DFT results

With DFT (r2SCAN), we obtain for polar o-phase (Pca21) HfO2 containing uncompensated O vacancies at a site concentration of 3.12% (Hf32O62 supercell of a (001) film at -2% biaxial strain, uniform switching path through the tetragonal structure) (remark: not checked against measurements) a switching barrier of 80.9 meV per formula unit, an energy of the reversed state relative to the start, with the dopants left in place of 0.0 meV per formula unit and a spontaneous polarization (half the charge switched along c) of 59.3 μC/cm².
Calculations on La- and V-codoped o-HfO2 (Pca2₁), La at 3.12% and V at 3.12% of the cation sublattice (fully relaxed, one Hf30LaVO64 SQS, uniform switching through the tetragonal P4_2/nmc structure) with DFT (LDA) (remark: not checked against measurements; the tetragonal structure is distorted) yield a switching barrier of 51.3 meV per formula unit, an energy of the reversed state relative to the start, with the dopants left in place of -9.2 meV per formula unit and a spontaneous polarization (half the charge switched along c) of 53.3 μC/cm².
Calculations on Sc- and W-codoped o-HfO2 (Pca2₁), Sc at 12.5% and W at 6.25% of the cation sublattice (zero stress, single Hf26Sc4W2O64 SQS cell, homogeneous polarization switching with polar and spacer layers interchanged) with DFT (r2SCAN) (remark: not checked against measurements; another path to the same state is lower) yield a switching barrier of 31.7 meV per formula unit.
With HSE06 on r2SCAN+rVV10 geometries, we obtain for Be/Ge co-substituted wurtzite GaN with cation-site fractions of 8.33% Be and 8.33% Ge (zero pressure, single Ga40Be4Ge4N48 SQS realization, lowest switching path found with all atoms free to move independently, 48 f.u.) (remark: not checked against measurements) a switching barrier of 101.0 meV per formula unit.
Calculations on terbium-doped HfO2 in the polar Pca2_1 phase, Tb on 12.5% of cation sites with compensating V_O on 3.12% of O sites (no applied stress, one quasirandom Hf28Tb4O62 supercell, single-domain homogeneous reversal, Pbcm-mediated, O crossing from one side of the cation planes to the other) with DFT (r2SCAN) (remark: not checked against measurements) yield a switching barrier of 188.2 meV per formula unit, an energy of the reversed state relative to the start, with the dopants left in place of 25.9 meV per formula unit and a spontaneous polarization (half the charge switched along c) of 70.0 μC/cm².
With DFT (LDA), we obtain for magnesium-doped HfO2 in the polar Pca2_1 phase, Mg on 6.25% of cation sites with compensating V_O on 3.12% of O sites (Hf30Mg2O62 SQS (one configuration), (111) film strained biaxially by 0%, collective polarization reversal, o-t-o path) (remark: not checked against measurements; the tetragonal structure is distorted) a switching barrier of 42.7 meV per formula unit, an energy of the reversed state relative to the start, with the dopants left in place of 3.7 meV per formula unit and a spontaneous polarization (half the charge switched along c) of 48.8 μC/cm².
Calculations on Ba- and W-codoped o-Hf0.5Zr0.5O2 (Pca2₁), Ba at 3.12% and W at 3.12% of the cation sublattice (zero pressure, single Hf15Zr15BaWO64 SQS realization, lowest switching path found with all atoms free to move independently, 32 f.u.) with r2SCAN+rVV10 (remark: not checked against measurements) yield a switching barrier of 31.2 meV per formula unit.
With HSE06 on r2SCAN+rVV10 geometries, we obtain for Zn/Sn co-substituted wurtzite AlN with cation-site fractions of 4.17% Zn and 4.17% Sn (zero pressure, single Al44Zn2Sn2N48 SQS realization, lowest switching path found with all atoms free to move independently, 48 f.u.) (remark: not checked against measurements) a switching barrier of 87.2 meV per formula unit.